First-principles data

RbY₂AsS₂ (space group No. 164); r2SCAN+rVV10; weight loss as sulfur in the first decomposition step 2.4 %